{"formula": "bixbyite In2O3", "case": "Sn replacing In complexed with an O interstitial, q = 0, S = 1/2, 6-fold coordinated In site with a mean O–In distance of 2.19 Å, approximate C1 symmetry", "xc": "hybrid DFT (HSE06)", "remark": "this charge is never the stable one", "spin population summed over all In atoms [electrons]": -0.01, "spin population summed over all O atoms [electrons]": 1.02, "spin population summed over all Sn atoms [electrons]": -0.01}